- (100)-oriented Pb₃SSe₄Sn₂ surface (space group I4/mmm), 6.4 Å film: PBEsol computed band gap 0.0 eV
- YbAuIn2 (space group Cmcm), (001) surface, 11.3 Å film: PBEsol computed band gap 0.0 eV
- discandium carbide (Sc₂C) (space group P-3m1), (10-10) surface, 14.2 Å film: HSE06 computed band gap 0.0 eV
- sodium carbide (NaC) (space group Immm), (010) surface, 8.1 Å film: LDA computed band gap 3.0 eV